Simulation summary

compound; space group; case; experiment; method; remark; result
Y3Sc2SiTe5; C2/m; -1.6% biaxial strain in the (010) plane; -; r2SCAN+D3(BJ); -; cell volume per atom 28.3 Å³ per atom
ordered Hg₀.₅Zn₀.₅Se₀.₇₅Te₀.₂₅; C2; -; -; PET-OMAD-S (machine-learned potential); -; cell volume per atom 26.7 Å³ per atom
ordered Sc₂MnFeSi₁.₅Ge₀.₅; Pm; -; -; hybrid DFT (HSE06); -; computed E_gap 0.00 eV
Ta₅Rh; Cmmm; under uniaxial strain of +3% in the [100] direction, other dimensions fixed; -; DFT (r2SCAN); -; "mean nearest-neighbour (NN) spacing 2.808 angstrom; min. Ta–1NN distance 2.788 angstrom; d_max from Ta to its first coordination shell 3.375 angstrom"
Zr₃ReAl₃Si₂; P6̄2m; -; -; hybrid DFT (HSE06); -; cell volume per atom 17.2 Å³ per atom
Cs₂PdS₂; Immm; in the Cs₂PdSe₂ lattice; -; LAK; doubtful; electron band mass 1.39 m₀
antiperovskite Ni₃GaC; -; -; -; DFT (r2SCAN); -; "density ρ 8.149 g/cm3; mean nearest-neighbour (NN) spacing 2.028 angstrom; length of lattice vector a 3.745 angstrom; ⟨d⟩ from the Ni site to its 2 NNs 1.873 angstrom"
ZrFeRhGa; F4̄3m; -; -; DFT (PBEsol); -; wavenumber of the lowest-lying optical phonon at the Brillouin zone centre (negative if imaginary) 193.0 cm^-1
Ti8AgPdZn2; I4/mmm; +1% uniaxial strain along [001], other dimensions held; -; DFT (PBEsol); -; "density of states within about 0.4 eV of the Fermi energy 0.789 states/eV per atom; total energy per atom referenced to zero strain 0.723 meV per atom; stress along the uniaxial loading direction (positive for tension) 1.515 GPa"
WPSe5; C2/c; -; -; optPBE-vdW; doubtful: it includes the strain energy of another functional's geometry; heat of formation -0.02 eV atom⁻¹
Ti₅Ge₃C; P6₃/mcm; -; -; DFT (r2SCAN); -; density of states within about 0.4 eV of the Fermi energy 0.568 states/eV per atom
MgIrRhAl; F4̄3m; (001)-plane biaxial strain: +1%; -; DFT (r2SCAN); -; "density of states within about 0.2 eV of the Fermi energy 0.247 states/eV per atom; average electron speed at the Fermi level 9.947 10⁵ m/s; total energy per atom referenced to zero strain 3.021 meV per atom; direction-averaged in-plane stress σip (positive for tension) 3.570 GPa"
PAt₃; R3̄; -; -; HSE06+D3(BJ); -; heat of formation -0.24 eV atom⁻¹
KNaTlPO₄; I4̄; -; -; hybrid DFT (HSE06); -; computed min. direct gap 4.912 eV
Sc₅RhAu₄; P4/mmm; -; -; PBEsol+DMFT; -; "maximum long-time d-shell magnetic moment in the paramagnetic phase 0.037 μ_B; largest instantaneous d-shell magnetic moment 1.180 μ_B; m*/m_band 1.014"
ordered CdS₀.₆Te₀.₄; Imm2; -; CdS0.6Te0.4 (alloy): optical gap 1.54 eV (film, direct allowed transition, Tauc plot); hybrid DFT (HSE06); -; computed E_gap 1.12 eV
PtTeSe; Pmn2₁; -; -; SCAN+rVV10; -; cell volume per atom 22.6 Å³ per atom
Al₅InSb₂As₄; P3m1; -; -; revTPSS; -; heat of formation -0.26 eV atom⁻¹
ordered Pb₂CdTe₂.₅Se₀.₅; C2/m; (001)-plane biaxial strain: -2%; -; DFT (PBEsol); -; cell volume per atom 30.0 Å³ per atom
ordered Sr₁.₅Ca₁.₅As₂N; P6̄2m; -; -; PET-OMAD-S+D3(BJ) (machine-learned potential); -; heat of formation -0.87 eV atom⁻¹
PbHfSe₃; Amm2; -; -; DFT (PBEsol); -; cell volume per atom 28.2 Å³ per atom
NpAsS; P4/nmm; (001)-plane biaxial strain: +0.5%; -; DFT-LDA; -; net magnetization 1.20 μB/atom
SeOH2; Pca21; -; -; HSE06+D3; -; computed E_gap 3.20 eV
μ-Nb₆Co₇; -; -; -; DFT (r2SCAN); -; "density of states within about 0.4 eV of the Fermi energy 1.011 states/eV per atom; electron spin polarization in an energy window around EF -10.55 %; maximum local spin moment 1.820 μ_B"